First-principles data

AgSbTe [Pnma], (100) surface
functional: r²SCAN+rVV10
surface energy: 0.33 J/m2

VMoN2 [P63/mmc], no spin
functional: r²SCAN
shear modulus: 276 GPa
Young's modulus: 661 GPa